First-principles data

Calculations on the gas-phase ligand exchange MoH2Cp2 + Al(CH3)3 → MoH2(CH3)Cp + Al(CH3)2Cp with ωB97M-V//ωB97X-D3(BJ) (remark: not checked against measurements) yield a reaction enthalpy at 298 K of 237.8 kJ/mol, a Gibbs energy of reaction at 100 °C and 1 bar of 220.5 kJ/mol, a Gibbs energy of reaction at 200 °C and 1 bar of 215.4 kJ/mol, a Gibbs energy of reaction at 300 °C and 1 bar of 210.2 kJ/mol and a Gibbs energy of reaction at 400 °C and 1 bar of 204.9 kJ/mol.
Calculations on Sr-substituted polar orthorhombic ZrO<sub>2</sub> with Sr on 6.25% of cation sites and 3.12% of the O sites vacant to compensate it ((001) film, +2% biaxial strain, Zr<sub>30</sub>Sr<sub>2</sub>O<sub>62</sub> SQS cell, single domain, axis 1 = long axis, axis 3 ∥ P (fluorite reference)) with PBEsol (remark: not checked against measurements) yield an elastic constant C44 of 70 GPa, an elastic constant C55 of 51 GPa and an elastic constant C66 of 74 GPa.
With LDA, we obtain for ZrO<sub>2</sub> with the monoclinic P21/c structure, Ni acceptors on 6.25% of the cation sublattice, O-site vacancies (3.12%) providing charge compensation (zero pressure, one Zr<sub>30</sub>Ni<sub>2</sub>O<sub>62</sub> SQS) (remark: the gap is narrow, which makes responses unsure) a mean static permittivity (at fixed strain) of 18.9, a lowest principal static permittivity (at fixed strain) of 15.9, a middle principal static permittivity (at fixed strain) of 19.6 and a highest principal static permittivity (at fixed strain) of 21.1.
Calculations on the (Li<sub>Zn</sub>–V<sub>O</sub>) defect complex in ZnO (charge state -1) with r²SCAN (remark: the vacancy's electrons may be shared out unevenly) yield a Bader charge of Zn (mean over 2 atoms 4.0 Å from the defect's centre) of 1.26 e and a Bader charge of O (one atom 4.2 Å from the defect's centre) of -1.28 e.